Calculated properties

According to DFT (LDA), cadmium dichloride (No. 115) (remark: doubtful: it relaxed to a cell whose proportions differ from the given one's by over 8%) has a relative energy vs. the R-3m polymorph of 162.1 meV per atom. At the DFT-PBE level, titanium(III) nitride (No. 225) (keeping the VN lattice) shows a density of states within about 0.2 eV of the Fermi energy of 0.367 states/eV per atom and an average band velocity magnitude at E_F of 7.853 10⁵ m/s. According to PBE0, LaYCr2O6 (No. 146) (at 5 GPa) has a magnetization M of 0.00 μB per atom. When LiCl (Fm-3m) at ambient pressure is measured, the density is 2.068 g/cm³ (single crystal, 295 K). According to r²SCAN+D3(BJ), lithium chloride (No. 225) (at 3 GPa) (remark: doubtful) has a density of 2.359 g/cc, a mean nearest-neighbor separation of 2.462 Å and an average distance from the Li site to the atoms in its nearest-neighbour shell of 2.462 Å.